Compound; Space group; Case; Functional; Remark; Maximum zone-center phonon frequency (no LO-TO splitting) [cm^-1]
ordered Mg0.5Cd0.5Te; P-4m2, #115; at a pressure of 0.5 GPa; PBEsol; without LO-TO splitting; 260
Sn4Cu2Ag; R-3m, #166; -; SevenNet-0 (machine-learned potential); without LO-TO splitting; 165
α-titanium; -; [11-20]–[1-100] shear strain: +4.5%; GFN1-xTB (tight binding); without LO-TO splitting; 302
Ga3AlPAs3; Pmm2; -; r2SCAN; without LO-TO splitting; 418
SnAg2BaO4; I222, #23; -; r2SCAN; without LO-TO splitting; 610
IrRuZrSc; F-43m, #216; -; LDA; without LO-TO splitting; 266
RuSrBa2O6; I4/m, #87; -1.5% biaxial (001) strain at constant perpendicular cell length; PBEsol; "not the ground state; without LO-TO splitting"; 750
ordered Ba0.25Ca0.75Ge2; R32, #155; under uniaxial strain of -4.5% in the [0001] direction; PET-MAD-S 1.6 (machine-learned potential); without LO-TO splitting; 246